AgC5O3NH4S (C2) by r2SCAN+rVV10 → hole eff. mass (b direction) 4.2 mₑ, hole effective mass at 14° from [10−1] 4.5 mₑ, hole effective mass at 19° from [101] 18 mₑ
WPdPt2 (P4/mmm) by r2SCAN → DOS at the Fermi level (SOC included) 0.75 per eV per atom
CaY5S6 (C2/m) by r2SCAN → G 51.1 GPa, E-modulus 129 GPa, Poisson's ratio 0.27, crystal density 4.40 g/cm3, bulk modulus −V(∂P/∂V) 93.1 GPa, Ranganathan–Ostoja-Starzewski anisotropy index 1.7
EuPb2P2 (R-3m) by r2SCAN+rVV10 → closest Pb–P contact distance 2.78 Å, closest Eu–P contact distance 2.97 Å
C11H6ClO3P (P-1) by HSE06 → theoretical lowest direct bandgap 3.34 eV, theoretical electronic band gap Eg with SOC included 3.34 eV
Sn2TaNbTe4 (P-6m2) by r2SCAN+rVV10 → Sn 5s partial density of states at the Fermi level per eV per Sn atom 0.085, Sn 5p partial density of states at the Fermi level per eV per Sn atom 0.38, Ta 5d partial density of states at the Fermi level per eV per Ta atom 1.20, Nb 4d partial density of states at the Fermi level per eV per Nb atom 0.94, Te 5s partial density of states at the Fermi level per eV per Te atom 0.010, Te 5p partial density of states at the Fermi level per eV per Te atom 0.16
La6As2PS3 (C2/m) by r2SCAN+rVV10 → resistivity–mean free path product along the worst axis 23.8 ×10⁻¹⁶ Ω m²
Mg2As2O5 (P-1) by r2SCAN → n(As 4s) per atom summed over filled states 1.3, arsenic 4s band centre (filled states only, valence band top at zero) -7.11 eV, n(As 4p) per atom summed over filled states 1.7, arsenic 4p band centre (filled states only, valence band top at zero) -4.13 eV, n(O 2p) per atom summed over filled states 5.2, oxygen 2p band centre (filled states only, valence band top at zero) -3.48 eV
Sr2InBiAs (P2_1/m) by r2SCAN+rVV10 → theoretical electronic band gap Eg with SOC included 0.00 eV
Cs2FeO4 (Pnma) by r2SCAN+U shifted to the HSE06 gap → a-axis refractive index at 589 nm 1.95, real part of the refractive index for E ∥ b at 589 nm 1.95, refractive index along the c axis at 589 nm 1.94
TiNiPtZn (I-4m2) by r2SCAN → compression modulus 194 GPa
SiSF2 (Pnna) by r2SCAN+rVV10 → effective mass of electrons along the crystallographic b axis 1.1 mₑ, electron effective mass along a 1.2 mₑ